First-principles data

With PBEsol, we obtain for a Ga dopant on a Si site in Ca3Co4Si4 (space group I-42m) (substitution level 1/12) a DOS within ~0.4 eV of E_F of 0.562 states/eV per atom.
Calculations on Fe9Al7In5 (space group P1) with PBEsol yield a DOS within ~0.4 eV of E_F of 0.661 states/eV per atom, a spin polarization P close to the Fermi level of -46.35 %, a maximum spin magnetic moment on a single atom of 2.243 Bohr magnetons and a mixing energy relative to Fe3Al4 and Fe3In4 in the C2/m structure of 58.61 meV per atom.
Calculations on a Sb dopant on a Si site (4-fold site) in Ca2MgCu4Si3 (space group P-4m2) (substitution level 1/12) with r²SCAN-L yield a DOS within ~0.4 eV of E_F of 0.390 states/eV per atom.
Calculations on a neutral Al vacancy (7-fold site) in LaY2Cu2Al7 (space group C2/m) (calculated in a cell of 36 atoms) with vdW-DF yield a DOS within ~0.4 eV of E_F of 0.458 states/eV per atom.
With r2SCAN, we obtain for a La dopant on a Nb site in β-Nb2C (substitution level 1/18) a DOS within ~0.4 eV of E_F of 0.537 states/eV per atom.
With PBEsol, we obtain for YLu7N4Bi4 (space group I-42m) a DOS within ~0.4 eV of E_F of 0.131 states/eV per atom and a mixing energy relative to Y2NBi and Lu2NBi in the P4/nmm structure of 8.746 meV per atom.
With LDA, we obtain for MoWMnAl (space group F-43m) a DOS within ~0.4 eV of E_F of 1.052 states/eV per atom and a maximum spin magnetic moment on a single atom of 0.000 Bohr magnetons.
Calculations on a neutral N interstitial in Ni7Sn (space group Fm-3m) (32-atom cell) with OFR2 yield a DOS within ~0.4 eV of E_F of 1.187 states/eV per atom, a spin polarization P close to the Fermi level of -35.88 %, a cell spin magnetic moment of 8.436 Bohr magnetons and a maximum spin magnetic moment on a single atom of 0.680 Bohr magnetons.
With PBEsol, we obtain for LaNiRuGe2 (space group F222) a DOS within ~0.4 eV of E_F of 0.645 states/eV per atom, a Hill-averaged shear modulus G_H of 66.50 GPa, a Hill-averaged Young's modulus of 169.5 GPa, a Poisson's ratio (Hill) of 0.275, a polycrystalline longitudinal sound velocity of 5.053 km s⁻¹ and a transverse elastic wave velocity in the polycrystal of 2.818 km s⁻¹.
With BEEF-vdW, we obtain for La2AgGa10 (space group C2/m) a DOS within ~0.4 eV of E_F of 0.333 states/eV per atom.
Calculations on neutral antisite Se on the S sublattice in PtSSe (space group P-3m1) (calculated in a cell of 24 atoms) with r²SCAN+D3(BJ) yield a DOS within ~0.4 eV of E_F of 0.123 states/eV per atom.
With PBEsol, we obtain for TiIrO4 (space group Pmn2_1) (remark: doubtful: the average over energy may be far from the value at the Fermi level itself, and can even change the other way) a DOS within ~0.4 eV of E_F of 0.318 states/eV per atom.
Calculations on an Ag dopant on a Pt site in Y4PtIn3 (space group P4/mmm) (substitution level 1/4) with r2SCAN yield a DOS within ~0.4 eV of E_F of 0.552 states/eV per atom.
With r²SCAN+SOC, we obtain for a vanadium dopant on a Cu site (site 2 of 2) in famatinite-type Cu3AsSe4 (16.7% V substitution) (remark: doubtful: the average over energy may be far from the value at the Fermi level itself, and can even change the other way) a DOS within ~0.4 eV of E_F of 0.324 states/eV per atom.
Calculations on VTa2NbC4 (space group R3m) with TM yield a DOS within ~0.4 eV of E_F of 0.399 states/eV per atom.
Calculations on HfSc2MnRu2 (space group I4/mmm) with PBEsol yield a DOS within ~0.4 eV of E_F of 0.764 states/eV per atom, a spin polarization P close to the Fermi level of -45.72 %, a maximum spin magnetic moment on a single atom of 2.280 Bohr magnetons and a mixing energy relative to Sc3MnRu2 and Hf3MnRu2 in the P4/mmm structure of 0.698 meV per atom.
With r²SCAN+rVV10, we obtain for ScIn2Te4 (space group C2/m) a DOS within ~0.4 eV of E_F of 0.437 states/eV per atom.
Calculations on an I dopant on a S site (site 4 of 4) in V2TaMoS8 (space group Pmm2) (substitution level 1/16) with r²SCAN+rVV10 yield a DOS within ~0.4 eV of E_F of 0.349 states/eV per atom, a spin polarization P close to the Fermi level of -13.73 %, a cell spin magnetic moment of 3.076 Bohr magnetons and a maximum spin magnetic moment on a single atom of 1.023 Bohr magnetons.
With rMS-RPBEl, we obtain for B2 RuSi a DOS within ~0.4 eV of E_F of 0.132 states/eV per atom.
Calculations on Ti6Ga2C (space group P4/mmm) with SG4 yield a DOS within ~0.4 eV of E_F of 1.031 states/eV per atom.
With SOGGA, we obtain for Sc4Pt2AuAg (space group R-3m) a DOS within ~0.4 eV of E_F of 0.751 states/eV per atom.
Calculations on TaW4 (space group I4/m) with r2SCAN yield a DOS within ~0.4 eV of E_F of 0.360 states/eV per atom.
With r²SCAN+SOC, we obtain for Ru3NiAl4 (space group Pmmm) a DOS within ~0.4 eV of E_F of 0.518 states/eV per atom.
Calculations on YSc2S3 (space group P-3m1) with v2-sregTM yield a DOS within ~0.4 eV of E_F of 0.514 states/eV per atom.